TaNb7As3P5 (C2), neutral As vacancy (next to 6 Nb), 32-atom cell, from the pure elements by r²SCAN → defect formation enthalpy ΔH_f 3.98 eV
(110)-oriented SrCaGe surface (F-43m), 5.2-Å-thick slab by HSE → electron affinity (EA) 2.42 eV
ScRu6P4 (P-6m2), neutral ruthenium monovacancy (VRu) (4-fold site), pure-element reservoirs, 33-atom supercell by rMS-RPBEl (remark: doubtful: it includes the strain energy of another functional's geometry) → defect formation enthalpy ΔH_f 1.49 eV
(10-10)-oriented TiCu2 surface (P6/mmm), 3.6-Å-thick slab by EAM (force field) → surface formation energy 1.71 J/m^2
Ca2Pd3AgSb4 (P-4m2) by GGA-PBEsol → average DOS within approximately ±0.4 eV of the Fermi level 0.388 states/eV per atom
Cu2Ru3O8 (C2/m) by MACE-MPA-0 (machine-learned potential) (remark: doubtful: it relaxed to a cell whose proportions differ from the given one's by over 8%) → average volume per atom 11.3 Å³ per atom
Ba3Au2Zn2As4 (P-3m1), neutral arsenic monovacancy (VAs) (3-fold site), periodic cell with 33 atoms by HSE (remark: doubtful: the moment doesn't fit the electron count, so bands are partly filled on this k-mesh) → theoretical gap between the highest occupied and lowest unoccupied levels 0.000 eV, total magnetic moment per cell 1.504 Bohr magnetons, maximum atom-resolved spin moment 0.077 Bohr magnetons
PtCu3Zn4 (Pmma) by GGA-PBEsol → average DOS within approximately ±0.4 eV of the Fermi level 0.294 states/eV per atom
In2Ga2Al3N7 (R3m), neutral aluminum monovacancy (VAl) (site 1 of 3), pure-element reservoirs, 42-atom supercell by r²SCAN → defect formation enthalpy ΔH_f 8.67 eV
Ga4PAs2Sb (P-42m), neutral interstitial oxygen (O_i), periodic cell with 32 atoms by HSE → theoretical widest band gap in the vicinity of the Fermi level 1.005 eV, theoretical gap between the highest occupied and lowest unoccupied levels 1.005 eV
(101)-oriented CeNiSb2 surface (P4/nmm), 11.8-Å-thick slab by r²SCAN (remark: doubtful: it includes the strain energy of another functional's geometry) → surface formation energy 0.84 J/m^2
(001)-oriented BaCuGa2 surface (Cmcm), 10.6-Å-thick slab by HSE12s (remark: doubtful: it includes the strain energy of another functional's geometry) → surface formation energy 0.86 J/m^2